DFT results

amorphous SiO2 slab bearing 4.1 OH per square nanometer of surface, band of the O-H stretch of hydrogen-bonded OH bonded to Si (one mode per cell) at the reacting site before the step O-H* + O-Hf(OMe)3* → (O)2Hf(OMe)2* + MeOH (earlier: Hf(OMe)4 monomer binds at O-H and loses OMe as MeOH), lateral cell size 1.5 nm²
functional: GGA-PBEsol
remark: one small patch, and a learned potential made the glass
average length of the bonds undergoing the stretching vibration: 1.016 angstrom

hydroxylated monoclinic HfO2(-111), with 2.3 terminal OH, 2.3 bridging OH and 2.3 H2O per nm², N atom (in C2H7N, which has no bond to the surface; bonded to H and 2 C; accepting an H bond from O, donating an H bond to O) of reacted Hf(NMe2)4 (split into C6H19HfN3 (with H from the slab, on Hf and O) and C2H7N (with H from the slab, with no bond to the surface)), coverage 0.76 per nm²
functional: PBEsol ΔSCF on r2SCAN+rVV10 geometries
remark: not checked against measurements; other products may be lower
N 1s core-level shift with respect to N bound to 2 C and Hf in gas-phase Hf(NMe2)4: 1.73 eV